Computed values

compound; symmetry; system; method; PBE decomposition energy E_d (compound minus competing-phase mixture) [meV/atom]
Hf5Si3; P6_3/mcm, no. 193; compare: mixture; PBE against the same mixture; 35